- gaseous YCl3(py), name: trichloro(pyridine)yttrium: binary-encounter-Bethe (BEB) theory on G0W0 levels//ωB97X-D3(BJ) (remark: not checked against measurements) total electron-impact ionization cross section at 100 eV 26.4 Å², total electron-impact ionization cross section at 200 eV 20.6 Å², total electron-impact ionization cross section at 500 eV 11.9 Å², total electron-impact ionization cross section at 1000 eV 7.20 Å²
- gaseous NH2Br, name: bromoamine: binary-encounter-Bethe (BEB) theory on G0W0 levels//ωB97X-D3(BJ) (remark: not checked against measurements) total electron-impact ionization cross section at 100 eV 6.70 Å², total electron-impact ionization cross section at 200 eV 5.19 Å², total electron-impact ionization cross section at 500 eV 2.98 Å², total electron-impact ionization cross section at 1000 eV 1.79 Å²
- gaseous GeMe3Br, name: bromotrimethylgermane: binary-encounter-Bethe (BEB) theory on G0W0 levels//ωB97X-D3(BJ) (remark: not checked against measurements) total electron-impact ionization cross section at 100 eV 16.7 Å², total electron-impact ionization cross section at 200 eV 12.7 Å², total electron-impact ionization cross section at 500 eV 7.17 Å², total electron-impact ionization cross section at 1000 eV 4.28 Å²
- gaseous CHFClI, name: chlorofluoroiodomethane: binary-encounter-Bethe (BEB) theory on G0W0 levels//ωB97X-D3(BJ) (remark: not checked against measurements) total electron-impact ionization cross section at 100 eV 11.1 Å², total electron-impact ionization cross section at 200 eV 8.73 Å², total electron-impact ionization cross section at 500 eV 5.10 Å², total electron-impact ionization cross section at 1000 eV 3.09 Å²
- gaseous NiCl2(NHMe2), name: dichloro(dimethylamine)nickel: binary-encounter-Bethe (BEB) theory on G0W0 levels//ωB97X-D3(BJ) (remark: not checked against measurements) total electron-impact ionization cross section at 100 eV 17.8 Å², total electron-impact ionization cross section at 200 eV 14.8 Å², total electron-impact ionization cross section at 500 eV 9.09 Å², total electron-impact ionization cross section at 1000 eV 5.64 Å²
- gaseous AlCl3(OH2), name: aquatrichloroaluminium: binary-encounter-Bethe (BEB) theory on G0W0 levels//ωB97X-D3(BJ) (remark: not checked against measurements) total electron-impact ionization cross section at 100 eV 14.5 Å², total electron-impact ionization cross section at 200 eV 11.2 Å², total electron-impact ionization cross section at 500 eV 6.46 Å², total electron-impact ionization cross section at 1000 eV 3.88 Å²
- gaseous MeCHO, name: acetaldehyde: binary-encounter-Bethe (BEB) theory on G0W0 levels//ωB97X-D3(BJ) (remark: not checked against measurements) total electron-impact ionization cross section at 100 eV 6.60 Å², total electron-impact ionization cross section at 200 eV 5.44 Å², total electron-impact ionization cross section at 500 eV 3.29 Å², total electron-impact ionization cross section at 1000 eV 2.02 Å²
- gaseous Si(CH2tBu)Cl3, name: trichloro(neopentyl)silane: binary-encounter-Bethe (BEB) theory on G0W0 levels//ωB97X-D3(BJ) (remark: not checked against measurements) total electron-impact ionization cross section at 100 eV 26.1 Å², total electron-impact ionization cross section at 200 eV 20.2 Å², total electron-impact ionization cross section at 500 eV 11.6 Å², total electron-impact ionization cross section at 1000 eV 6.99 Å²